DFT results

A substitutional Zn impurity at the Ga site (Zn_Ga) in Ir₇Ga (Fm3̄m) (sublattice concentration 1/4) was studied in r2SCAN meta-GGA, where its substitution energy equals 0.29 eV.

Within PET-OMat-S (machine-learned potential), a substitutional Ti impurity at the In site (Ti_In) (next to 3 As and 1 P) in In₄Ga₃P₃As₄ (Cm) (sublattice concentration 1/12) is found to have a substitution energy of -0.22 eV.

A substitutional F impurity at the O site (F_O) in La₅Si₃O (Fmmm) (sublattice concentration 1/4) was studied in SevenNet-0 (machine-learned potential), where its substitution energy equals 0.37 eV.

Within PET-OMAD-S (machine-learned potential), a substitutional Hf impurity at the Zr site (Hf_Zr) in ZrNi₂Al₅ (I4/mmm) (sublattice concentration 1/5) is found to have a substitution energy of 0.39 eV.

A substitutional Hf impurity at the Pu site (Hf_Pu) in PuAl₂ (Fd3̄m) (sublattice concentration 1/16) was studied in PET-OMat-S (machine-learned potential), where its substitution energy equals 0.30 eV.

Within r2SCAN meta-GGA, a substitutional Sc impurity at the La site (Sc_La) in pyrochlore lanthanum zirconium oxide (sublattice concentration 1/8) is found to have a substitution energy of 0.73 eV.

A substitutional Ta impurity at the Hf site (Ta_Hf) (site 1 of 2) in Hf₂TiNbSi₈ (Pm) (sublattice concentration 1/4) was studied in MACE-MPA-0 (machine-learned potential), where its substitution energy equals 0.56 eV.

Sb substituting for Sn in La2Pt3Sn (P63/mmc) (1 in 6) was studied in r2SCAN+SOC (remark: doubtful: it includes the strain energy of another functional's geometry), where its substitution energy equals -0.66 eV.

Within r2SCAN meta-GGA, Se substituting for Sb in LiMnSb (P4/nmm) (1 in 8) is found to have a substitution energy of -0.41 eV.

Hg substituting for Cd in Fr2CdSe2 (Ibam) (1 in 6) was studied in HSE06 hybrid DFT, where its substitution energy equals 0.84 eV.

A substitutional Si impurity at the In site (Si_In) in Y₄InSnC₂ (P6̄m2) (sublattice concentration 1/4) was studied in HSE06 hybrid DFT (remark: doubtful), where its substitution energy equals 0.27 eV.

A substitutional Co impurity at the Cu site (Co_Cu) (site 2 of 2) in Zr₂PdNiCu₂In₂ (P4̄m2) (sublattice concentration 1/8) was studied in DFT (PBEsol), where its substitution energy equals 0.25 eV.

Pb substituting for Sn (3-fold site) in SnSTe (R3m) (1 in 8) was studied in r2SCAN meta-GGA, where its substitution energy equals 0.40 eV.

Within r2SCAN meta-GGA, P substituting for Si (site 1 of 8) in GeSi8C (R3m) (1 in 32) is found to have a substitution energy of -0.55 eV.

Mo substituting for Sn in A15 Nb3Sn (Pm-3n) (1 in 8) was studied in MACE-MPA-0 (machine-learned potential), where its substitution energy equals 0.65 eV.

A substitutional In impurity at the Sc site (In_Sc) (6-fold site) in Sc₇Cl₁₂ (R3̄) (sublattice concentration 1/14) was studied in DFT (PBEsol), where its substitution energy equals 2.40 eV.

Within HSE06 hybrid DFT, a substitutional Pb impurity at the Ag site (Pb_Ag) (next to 6 Al and 3 Y) in YAgAl (P31m) (sublattice concentration 1/9) (remark: doubtful: it includes the strain energy of another functional's geometry) is found to have a substitution energy of 0.52 eV.

Within r2SCAN meta-GGA, a substitutional Mn impurity at the Cu site (Mn_Cu) in MgCu₄Bi (F4̄3m) (sublattice concentration 1/16) (remark: doubtful) is found to have a substitution energy of 0.14 eV.

A substitutional Co impurity at the Cd site (Co_Cd) in Cd₂SnO₄ (dicadmium stannate) (Pbam) (sublattice concentration 1/8) was studied in DFT (PBEsol), where its substitution energy equals 1.71 eV.

Within r2SCAN+rVV10, a substitutional Ni impurity at the Ta site (Ni_Ta) in Ba₃SrTa₂O₉ (P3̄m1) (sublattice concentration 1/4) is found to have a substitution energy of 10.20 eV.

A substitutional Pb impurity at the Ir site (Pb_Ir) in LaIr₂B₂N (I4/mmm) (sublattice concentration 1/10) was studied in r2SCAN meta-GGA, where its substitution energy equals 4.48 eV.

In substituting for Ga (5-fold site) in LaGa6 (P4/nbm) (1 in 24) was studied in HSE06 hybrid DFT (remark: doubtful: it includes the strain energy of another functional's geometry), where its substitution energy equals 0.28 eV.

Within optB88-vdW, Cd substituting for Ta (site 1 of 2) in 4Hc-TaSe2 (P63mc) (1 in 12) (remark: doubtful: it includes the strain energy of another functional's geometry) is found to have a substitution energy of 2.90 eV.

A substitutional Cl impurity at the Se site (Cl_Se) (site 4 of 4) in VMo₂NbSe₈ (P6̄m2) (sublattice concentration 1/24) was studied in r2SCAN meta-GGA (remark: doubtful: it includes the strain energy of another functional's geometry), where its substitution energy equals -1.08 eV.